With r2SCAN, we obtain for Li2PPt (No. 156) an electrical resistivity of a square nanowire 8 nm wide at 300 K (r2SCAN) of 20.3 micro-ohm cm.